We ran r²SCAN on the neutral point defect Al_Hf in Al₃IrHf₂ (space group R3̄m) (24-atom host supercell) and found that its density of states within about 0.4 eV of the Fermi level is 0.563 states/eV per atom. We ran HSE on Be₂MgS₃ (space group Cc) and found that its lattice constant a is 6.246 Å, its lattice constant b is 10.95 Å, its lattice constant c is 6.184 Å, its density is 2.292 g/cm³, its mean distance to the nearest neighbour is 2.154 Å and its β of the conventional cell is 108.3 °. We ran HSE on Mo₂VB₂ (space group P4/mbm) and found that its density of states within about 0.2 eV of the Fermi level is 0.333 states/eV per atom. We ran HSE on the point defect Ge_Sn in SnAg₃Se₃ (space group R3̄) (1 in every 4 substituted) (remark: doubtful: the cells may differ in a second way, such as a distortion that only some of them made, so their differences needn't come from the stated change) and found that its density of states within about 0.4 eV of the Fermi level is 0.078 states/eV per atom. When the L10 IrV (1 0 1) surface (8.7 Å thick) is calculated with DFT-LDA, the calculated band gap is 0.00 eV. When the neutral point defect Pt_In in InCuPt₆ (space group P4/mmm) (vs. pure elements, 32 atoms/cell) is calculated with r²SCAN, the formation energy is 1.46 eV. We ran r²SCAN on the neutral point defect Nᵢ in ZnGaInO₄ (space group R3m) (28-atom host supercell) and found that its net spin moment of the cell is 1 μB and its largest spin moment on one atom is 0.540 μB. When Sb substituting for Rh in L12 TaRh3 (space group Pm-3m) (1 in 24) is calculated with optB88-vdW, the density of states within about 0.4 eV of the Fermi level is 0.543 states/eV per atom. When the Al₅Co₆Ge (0 1 0) surface (space group Cmmm) (6.0 Å thick) is calculated with BEEF-vdW, the net magnetic moment is 0.00 μB/atom. We ran GGA-PBEsol on the neutral point defect V_Al (site 3 of 3) in ordered Ga₀.₂₅Al₀.₇₅Sb (space group Cc) (vs. pure elements, 32 atoms/cell) and found that its formation energy is 2.38 eV. We ran GGA-PBEsol on the Pd₃Mg₂Sb (101̄0) surface (space group P3̄m1) (11.7 Å thick) and found that its work function is 4.34 eV. When the point defect I_Se in GeSe₂ (space group C2/m) (1 in every 24 substituted) is calculated with rVV10 (remark: doubtful), the net spin moment of the cell is 0.227 μB and the largest spin moment on one atom is 0.024 μB. When the point defect Br_S (site 1 of 2) in SnPbSSe (space group Cm) (1 in every 9 substituted) is calculated with r²SCAN+rVV10 (remark: doubtful), the substitution energy is 0.08 eV. When HfCs₂Br₅I (space group I4mm) is calculated with vdW-DF-cx, the formation energy is -2.04 eV/atom. We ran SevenNet-l3i5 (machine-learned potential) on ordered MgAl₁.₅Ga₀.₅O₄ (space group R3̄m) and found that its bulk modulus is 177 GPa. We ran GGA-PBEsol on Au₂RhSc₃ (space group P4/mmm) and found that its volume is 18.0 Å³/atom. When the Cu₂AgAu (1 1 0) surface (space group Pmmm) (6.6 Å thick) is calculated with r²SCAN, the surface energy is 1.13 J/m2. We ran HSE on a film with its surfaces parallel to the (110) planes of IrTiO₄ (~9 Å slab cut parallel to the {100} planes of the tetragonal parent structure) (remark: doubtful) and found that its electron affinity is 6.98 eV. We ran GGA-PBEsol on Bi substituting for Fe (next to 8 Fe) in Fe11Si5 (space group Pm-3m) (1 in 22) and found that its density of states within about 0.4 eV of the Fermi level is 0.710 states/eV per atom, its spin polarisation near the Fermi level is 35.56 %, its net spin moment of the cell is 21.15 μB and its largest spin moment on one atom is 2.657 μB. When Ga₂NbZr₃C₂ (space group P3m1) is calculated with r²SCAN, the lattice constant a is 3.280 Å and the lattice constant c is 13.98 Å. When the VOF (1 0 0) surface (space group Pnma) (10.5 Å thick) is calculated with DFT-LDA, the net magnetic moment is 0.67 μB/atom. We ran optB88-vdW on the Ga₃PtSc₂YGe₂ (0 1 0) surface (space group Amm2) (17.8 Å thick) (remark: doubtful: it includes the strain energy of another functional's geometry) and found that its surface energy is 0.94 J/m2. When the neutral point defect V_O (site 1 of 4) in WLuO₄Cl (space group P1̄) (vs. pure elements, 28 atoms/cell) is calculated with HSE (remark: doubtful: it includes the strain energy of another functional's geometry), the formation energy is 5.33 eV. When Pd₃Ta₂ (space group I4/mmm) is calculated with GGA-PBEsol, the lowest optical phonon at the zone centre (negative if imaginary) is 78.22 cm⁻¹.